Calculated properties

[HSE06] CoScTe [F-43m, no. 216], temperature: 300: HSE06 lattice thermal conductivity κ_lat in the c direction at room temperature from the phonon Boltzmann equation = 16.81 W/(m·K)
[an independent-particle absorption spectrum (r2SCAN, shifted to HSE06's gap)] Ba3VO6 [Cmc21, no. 36]: photon energy at α = 1 × 10⁴ cm⁻¹ = 1.23 eV, static birefringence Δn (IPA) = 0.841, static refractive index in the independent-particle approximation = 2.18, ion-clamped dielectric constant within the independent-particle approximation (IPA) = 4.76, theoretical maximum solar cell efficiency for a film 50 nm thick = 14.9 %, computed absorption onset offset E_onset − E_g = 0.10 eV
[HSE06] In2V2O7 [C2/m]: computed band gap = 1.3 eV
[r²SCAN] Th6N5 [C2/m]: theoretical density = 11.69 g/cm3, energy relative to competing phases = 68 meV/atom, cohesive energy = 6.92 eV atom⁻¹, total density of states (TDOS) at E_F = 0.54 per eV per atom
[r²SCAN] Ag2PbO2 [C2/c, no. 15]: aa component of the lattice thermal conductivity tensor at room temperature (BTE with r2SCAN force constants) = 2.95 W/(m·K), r2SCAN lattice thermal conductivity κ_L in the b direction at room temperature from the phonon Boltzmann equation = 1.75 W/(m·K), phonon thermal conductivity along the c axis at room temperature from r2SCAN Boltzmann transport calculations = 3.11 W/(m·K), κ-weighted median phonon MFP (r2SCAN, BTE, 300 K) = 13.4 nm, directionally averaged lattice thermal conductivity κ_l at room temperature for a monoisotopic composition (Peierls–Boltzmann equation, r2SCAN) = 2.43 W/(m·K), τ_4ph⁻¹/τ_tot⁻¹ for heat-carrying modes (r2SCAN-BTE, T = 300 K) = 18.5 %
[GGA-PBEsol] YHf2N3 [P-3m1]: resistivity of a square wire of width 8 nm at room temperature = 24.9 μΩ cm
[Boltzmann equation in r2SCAN] Y2Sc2Ga2O [I4/mmm, no. 139] (remark: without scattering by electrons; metallic, and in good metals electrons carry most of the heat; the lattice part leaves out scattering by electrons, so may be too high): highest-to-lowest directional ratio of lattice thermal conductivity κ_l at room temperature obtained by solving the BTE with r2SCAN force constants = 2.75, minimum over directions of the r2SCAN lattice thermal conductivity (LTC) at room temperature = 3.91 W/(m·K), average lattice thermal conductivity at room temperature from the Boltzmann transport equation with r2SCAN = 8.47 W/(m·K)
[r²SCAN] Cs5Bi2 [R-3m, no. 166]: theoretical density = 4.52 g/cm3, energy relative to competing phases = 2 meV/atom, cohesive energy = 1.65 eV atom⁻¹
[r²SCAN] La2IrCu(100) surface [P21/m, no. 11]: E_vac − E_F = 2.3 eV
[r2SCAN+rVV10] SO3 [P21/c, no. 14]: theoretical density = 2.62 g/cm3, energy relative to competing phases = -205 meV/atom, cohesive energy = 4.07 eV atom⁻¹; vs expt.: density = 2.42 g/cm³ (asbestos-like form); SO3 (phase not stated): cohesive energy = 1480.8 kJ/mol (enthalpy of atomisation at 298 K)
[r²SCAN] DyTiSbO6(210) surface [Pna21, no. 33] (remark: 4f levels left out): IP = 6.0 eV
[r²SCAN] BaLaRh4 [F-43m, no. 216]: bulk modulus B_0 = 126 GPa